Experiment gives CaZn2 (Imma) a formation enthalpy of -22.5 kcal/mol (298 K). According to r2SCAN, CaZn2 (space group P63/mmc) has a formation energy of -0.30 eV/atom.
At the r2SCAN level, Ti3Mo3Sb2 (space group R32) shows a formation energy of -0.36 eV/atom.
According to r2SCAN+rVV10, KSbPo2 (space group C2/c) has a formation energy of -0.43 eV/atom.
According to r2SCAN, MnPdZn2 (space group Fm-3m) has a formation energy of -0.35 eV/atom.